Computed values

Q: What does DFT-PBEsol give for Zn2STe (R3m) (+1.6% equibiaxial strain in (0001))?
A: The hole effective mass m_h* harmonically averaged over directions is 0.192 m0, the total energy per atom referenced to zero strain is 3.997 meV/atom and the average in-plane normal stress (+ tensile, − compressive) is 1.804 GPa.

Task: estimate the DFT-PBE result for CuGaSi (F-43m).
Answer: length of lattice vector a 5.812 Å, mass per unit volume 5.459 g/cc and average nearest-neighbor distance 2.517 Å

Q: What does DFT-PBE give for MoPb2 (P6222)?
A: The volume is 23.1 Å³ per atom.

Task: estimate the DFT-r2SCAN result for GaIn5P3As3 (P3m1).
Answer: mass per unit volume 5.090 g/cc, average nearest-neighbor distance 2.549 Å, length of lattice vector a 4.185 Å, lattice parameter c 20.68 Å and mean bond length between the In site and its 4 nearest neighbours 2.582 Å

Q: What does DFT-PBEsol give for Nb3Ru2Al7 (Fmmm)?
A: The mass per unit volume is 6.061 g/cc, the average nearest-neighbor distance is 2.719 Å, the length of lattice vector a is 5.461 Å, the b-axis lattice constant is 8.148 Å, the lattice parameter c is 16.50 Å and the mean bond length between the Ru site and its 12 nearest neighbours is 2.784 Å.

Q: What does HSE06@PBE give for SnSiO4 (C2221)?
A: The calculated smallest direct gap is 4.731 eV.

Q: What does BLYP give for A15 Nb3Ga (Pm-3n)?
A: The density of states within about 0.2 eV of the Fermi energy is 1.611 states/eV per atom.

Task: estimate the MACE-MPA-0 (machine-learned potential) result for Co2PdFe (P21/m).
Answer: formation energy per atom 0.06 eV atom⁻¹